Computed values

| compound | space group | case | method | remark | heat of formation [eV per atom] |
|---|---|---|---|---|---|
| CoNi4Si10 | #71 | - | DFT-PBE | - | -0.40 |
| Ti2Pd2AlP | #160 | - | DFT (r2SCAN) | - | -0.68 |
| RbPbInP2 | #115 | - | PET-MAD-S 1.6 (machine-learned potential) | - | -0.16 |
| TaTiO4 | P-421m | - | DFT (LDA) | doubtful: it includes the strain energy of another functional's geometry | -3.42 |
| ZrSi4C5 | #160 | - | PW91 | doubtful: it includes the strain energy of another functional's geometry | -0.13 |
| PbSn4S2Te3 | #107 | - | DFT-PBEsol | - | -0.32 |
| Pb2ZrSnO6 | I4/m | - | DFT (r2SCAN) | - | -2.20 |
| MnPdNi2 | #160 | - | MACE-MPA-0 (machine-learned potential) | not the ground state | 0.07 |
| AuCu9Sn2 | #156 | - | DFT-PBE | - | 0.23 |
| HfSi2CGe2 | #8 | - | DFT (r2SCAN) | - | 0.15 |
| ordered Mg0.125Hg0.875O | #156 | - | SevenNet-0 (machine-learned potential) | - | -0.51 |
| Sn2HfNbO6 | #123 | - | revTPSS | doubtful: it includes the strain energy of another functional's geometry | -2.12 |
| Lu2Fe8Si | #38 | - | DFT-PBE | - | -0.16 |
| ordered Mg0.5Zn0.5O | #26 | - | DFT-PBEsol | - | -2.11 |
| NbNO | #12 | - | rSCAN | doubtful: it includes the strain energy of another functional's geometry | -2.00 |
| In3Ga4AlSe8 | P3m1 | - | PBE+D3(BJ) | - | -0.52 |
| Ba2BiSbO6 | Fm-3m | - | DFT (r2SCAN) | doubtful: it includes the strain energy of another functional's geometry | -2.26 |
| Be3ZnO3S | #6 | - | DFT-PBEsol | - | -1.92 |
| InAlO3 | #155 | - | DFT-PBEsol | doubtful: it includes the strain energy of another functional's geometry | -2.29 |
| ordered GaTe0.5Se0.5 | #160 | - | PBE+D3(BJ) | - | -0.42 |
| SbTaBr8 | #10 | - | PBE+D3(BJ) | - | -0.93 |
| NbHfGa6 | C2/m | - | DFT-PBE | - | -0.36 |
| ordered Si0.5Ge0.5 | #8 | - | PW91 | doubtful: it includes the strain energy of another functional's geometry | 0.02 |
| ordered CaZr0.5Ti0.5O3 | #123 | - | revTPSS | doubtful: it includes the strain energy of another functional's geometry | -3.12 |
| TaNbS5 | #107 | - | DFT-PBE | - | -0.54 |
| TiMnGa2 | #65 | - | DFT (r2SCAN) | doubtful: it includes the strain energy of another functional's geometry | -0.36 |
| Ta2VW3 | #65 | - | DFT-PBEsol | - | -0.06 |
| ordered Sr0.5Ca0.5ZrO3 | #123 | - | DFT-PBE | - | -3.21 |
| SnBiSbTe4 | - | sheet | DFT-PBE | - | -0.21 |
| AlBN2 | #12 | - | DFT (LDA) | doubtful: it includes the strain energy of another functional's geometry | -1.06 |
| PdCo5 | P-6m2 | - | SevenNet-l3i5 (machine-learned potential) | - | 0.01 |
| Ge2InSbTe5 | #8 | - | DFT (r2SCAN) | - | -0.12 |